Simulation summary

At the PBE+D3(BJ) level, an atomically thin sheet of ordered In0.5Ga0.5S (remark: doubtful) shows an ionization potential (IP) of 6.20 eV. According to RPBE, an atomically thin sheet of Ge2SbBiSe5 (180°-twisted bilayer, Se-on-Sb stacking) (remark: doubtful) has an ionization potential (IP) of 4.72 eV. At the PBE+D3(BJ) level, an atomically thin sheet of BiSbSeTe2 (180°-twisted bilayer, Te-on-Sb stacking) (remark: doubtful) shows an ionization potential (IP) of 4.88 eV. At the PBE+D3(BJ) level, an atomically thin sheet of BiSbTe3 (remark: doubtful) shows an ionization potential (IP) of 5.09 eV. According to PBE, an atomically thin sheet of GeSb2Se4 (remark: doubtful) has an ionization potential (IP) of 5.60 eV. At the rev-vdW-DF2 level, an atomically thin sheet of MoSeTe (180°-twisted bilayer, Te-on-Se stacking) (remark: doubtful) shows an ionization potential (IP) of 5.79 eV. At the PBE+D3(BJ) level, an atomically thin sheet of BiInSeTe2 (2L, parallel, top-layer Te over bottom-layer In) (remark: doubtful) shows an ionization potential (IP) of 5.43 eV. According to LDA, an atomically thin sheet of WS2 (tungsten disulfide) (bilayer, one layer rotated by 180°, S directly above S) has an ionization potential (IP) of 5.79 eV. At the HSE03 level, a sheet of Sb2SSeTe (remark: doubtful) shows an ionization potential (IP) of 6.02 eV. At the HSE03 level, an atomically thin sheet of GeBiSbS4 (remark: doubtful) shows an ionization potential (IP) of 6.45 eV. According to r2SCAN+D3(BJ), an atomically thin sheet of SnS2 (tin disulfide) (bilayer, one layer rotated by 180°, S directly above S) has an ionization potential (IP) of 7.05 eV. According to LDA, an atomically thin sheet of Bi2Se2Te (180°-twisted bilayer, Se-on-Bi stacking) has an ionization potential (IP) of 5.73 eV. According to r2SCAN, an atomically thin sheet of WTe2 (tungsten ditelluride) (180°-twisted bilayer, Te-on-W stacking) has an ionization potential (IP) of 4.76 eV. At the rev-vdW-DF2 level, a sheet of CoBr2 (two layers, parallel, Br over Co) shows an ionization potential (IP) of 6.05 eV. At the PBE+D3(BJ) level, an atomically thin sheet of MoSSe (2L, θ = 180°, S-over-hollow registry) (remark: doubtful) shows an ionization potential (IP) of 4.48 eV. According to rSCAN, an atomically thin sheet of WSSe (remark: doubtful) has an ionization potential (IP) of 5.27 eV. At the LDA level, a sheet of Ga2TeSe (two layers, parallel, Te over Ga) (remark: doubtful) shows an ionization potential (IP) of 5.50 eV. According to LDA, an atomically thin sheet of CdCl2 (cadmium chloride) (2L, parallel, top-layer Cl over bottom-layer Cd) has an ionization potential (IP) of 7.99 eV. At the HSE06@PBE level, an atomically thin sheet of PbBr2 (lead(II) bromide) (2L, parallel, top-layer Br over bottom-layer Pb) shows an ionization potential (IP) of 7.50 eV. According to rev-vdW-DF2, an atomically thin sheet of MoTe2 (molybdenum ditelluride) has an ionization potential (IP) of 5.09 eV. According to PBE+D3(BJ), an atomically thin sheet of AsSbSe2Te (bilayer, parallel stacking, Se over Se) (remark: doubtful) has an ionization potential (IP) of 5.31 eV. According to PBE+D3(BJ), an atomically thin sheet of InTe (indium monotelluride) (bilayer, parallel stacking, Te over Te) has an ionization potential (IP) of 5.18 eV. According to HSE06@PBE, an atomically thin sheet of ordered InSe0.5S0.5 (2L, parallel, top-layer Se over bottom-layer S) (remark: doubtful) has an ionization potential (IP) of 6.64 eV. According to LDA, an atomically thin sheet of GaSe (gallium selenide) (180°-twisted bilayer, Se-on-Ga stacking) has an ionization potential (IP) of 5.49 eV.